Calculations on *BH3 → *BH2 + *H on Rh(211) predosed with boron to 10.3 atoms nm⁻² (simulation cell of 1.07 nm² in the surface plane) with harmonic transition-state theory on RPBE//rev-vdW-DF2 yield a log10 of the forward rate constant in s⁻¹ at 200 °C of 11.2, a log10 of the forward rate constant in s⁻¹ at 300 °C of 11.7, a log10 of the forward rate constant in s⁻¹ at 400 °C of 12.0, a log10 of the reverse reaction rate per site in s⁻¹ at unit coverages and 300 °C of 7.2 and a reactive sticking coefficient at 300 °C (log10) of 0.0.

With harmonic transition-state theory on RPBE//rev-vdW-DF2, we obtain for the reaction HCOOH* + I* → HCOO* + HI* on Mo(321) precovered with 5.4 I per nm² (simulation cell of 1.11 nm² in the surface plane) (remark: the layer rearranges into a higher form than its reference, and a lower one may exist; the path's real top is probably higher; only an estimate, as no saddle converged) a log10 of the forward reaction rate per site in s⁻¹ at unit coverages and 200 °C of 10.9, a log10 of the forward reaction rate per site in s⁻¹ at unit coverages and 300 °C of 11.5, a log10 of the forward reaction rate per site in s⁻¹ at unit coverages and 400 °C of 11.9 and a log10 of the reverse reaction rate per site in s⁻¹ at unit coverages and 300 °C of 6.6.

Calculations on the elementary step SiCl3N(C(CH3)(NCH3))(CH3)* → SiCl2N(C(CH3)(NCH3))(CH3)* + Cl* on CoSi2(110) with mixed Co/Si termination with harmonic transition-state theory on RPBE//rev-vdW-DF2 (remark: a lower, chelated state may have been missed; the saddle is mainly another motion than the bond's breaking; the reactant is unbound in this method, so this means little) yield a log10 of the forward rate constant in s⁻¹ at 200 °C of -1.2, a log10 of the forward rate constant in s⁻¹ at 300 °C of 1.0 and a log10 of the forward rate constant in s⁻¹ at 400 °C of 2.5.

With harmonic transition-state theory on r2SCAN+rVV10//rev-vdW-DF2, we obtain for the reaction Ru(EtCp)* + O* → Ru* + cyclo[C(CH2CH3)(O)CHCHCHCH]* on Ru(10-15) (remark: the same calculation in rev-vdW-DF2 missed its lab check on barriers; an adsorbate's ring lies on the surface, and has nearly left its metal; the saddle is only one stage's, and another may be higher; the barrier may be far too high, as the path may not begin at the reactant's lowest pose; DFT didn't follow the whole path) a log10 of the forward reaction rate per site in s⁻¹ at unit coverages and 200 °C of -18.1, a log10 of the forward reaction rate per site in s⁻¹ at unit coverages and 300 °C of -12.7 and a log10 of the forward reaction rate per site in s⁻¹ at unit coverages and 400 °C of -8.9.